formula  symmetry  system  method  remark  result
Ti2Fe  I4/mmm  (110) surface, 6.3 Å film  r2SCAN meta-GGA  -  surface energy γ 2.2 J/m^2
Y4As3Sb  Cmmm  selenium on the arsenic site (Se_As) (site 1 of 2), 1 out of 12  r2SCAN+SOC  -  DOS within ~0.4 eV of EF 0.122 states/eV per atom
Bi2Sb2STe5  P-1  tin on the antimony site (Sn_Sb), 1 out of 6  r2SCAN-L  -  calculated gap between the highest occupied and lowest unoccupied levels 0.000 eV
Ni2Al2Se5  P-3m1  sheet, thickness of 2 layers  r2SCAN+rVV10  not the ground state; doubtful  cleaving energy 0.3 J/m^2
TiCoSn  Pnma  lead on the tin site (Pb_Sn), 1 out of 8  r2SCAN meta-GGA  -  substitutional energy 0.8 eV
Cs2UO2Cl4  C2/m  neutral uranium vacancy defect (Vac_U), 36-atom supercell  HSE06 hybrid DFT  -  calculated largest gap near EF 1.855 eV; calculated gap between the highest occupied and lowest unoccupied levels 1.129 eV
Ba2Au3Zn4Al  P-4m2  -  r2SCAN meta-GGA  -  DOS within ~0.4 eV of EF 0.469 states/eV per atom
Nb2Co2SiGe  P-4m2  -  r2SCAN meta-GGA  -  conduction-band effective mass 0.25 m_0